We ran PBEsol on Ga2B2As3Sb in P3m1, trigonal and found that its density of states within about 0.2 eV of the Fermi energy is 0.215 states/eV per atom.
When CuAl6 in C2/m, monoclinic (at 5 GPa) is calculated with LDA (VWN), the density of states within about 0.2 eV of the Fermi energy is 0.335 states/eV per atom.
We ran r2SCAN+rVV10 on ZrCo3B2 in P6/mmm, hexagonal and found that its density of states within about 0.2 eV of the Fermi energy is 0.489 states/eV per atom.
When WTi2Al3 in Amm2, orthorhombic ([001] axis strained uniaxially by -1.2%) is calculated with PBEsol, the density of states within about 0.2 eV of the Fermi energy is 0.693 states/eV per atom, the total energy per atom referenced to zero strain is 0.889 meV atom⁻¹ and the uniaxial stress σ (positive in tension) is -1.390 GPa.
When Hf2Ti2In in Pmmm, orthorhombic (+2% biaxial (001) strain at constant perpendicular cell length) is calculated with HLE17, the density of states within about 0.2 eV of the Fermi energy is 1.302 states/eV per atom.
We ran PBEsol+SOC on MnRhNiZn in Pmmm and found that its density of states within about 0.2 eV of the Fermi energy is 0.468 states/eV per atom, its highest spin moment of any atom is 3.393 Bohr magnetons and its maximum absolute local orbital moment is 0.022 Bohr magnetons.
When Ta2GaCl6 in C2/m, monoclinic (biaxially strained by -1.5% in the (001) plane) is calculated with rev-vdW-DF2, the density of states within about 0.2 eV of the Fermi energy is 0.178 states/eV per atom, the total energy per atom referenced to zero strain is 3.198 meV atom⁻¹ and the mean biaxial stress (tension positive) is -1.251 GPa.
We ran PBEsol on RhCu3Al6 in P3m1, trigonal and found that its density of states within about 0.2 eV of the Fermi energy is 0.183 states/eV per atom, its G_Hill is 79.95 GPa, its isotropic Young's modulus in the Voigt–Reuss–Hill (VRH) scheme is 197.7 GPa, its C11 is 225.1 GPa, its C12 is 84.30 GPa and its C13 is 51.72 GPa.
We ran BLYP on Ag3Cu4 in I4/mmm, tetragonal (biaxially strained by -1% in the (001) plane) and found that its density of states within about 0.2 eV of the Fermi energy is 0.289 states/eV per atom.
We ran HISS on nickel monosilicide in C2/m, monoclinic (in the NiGe lattice) and found that its density of states within about 0.2 eV of the Fermi energy is 0.216 states/eV per atom.
When Ag4SnTe4 in I-42m, tetragonal is calculated with vdW-DF-C09, the density of states within about 0.2 eV of the Fermi energy is 0.521 states/eV per atom.
We ran SCAN on VWSi2C4 in P3m1, trigonal (in the NbWSi2C4 lattice) and found that its density of states within about 0.2 eV of the Fermi energy is 0.312 states/eV per atom.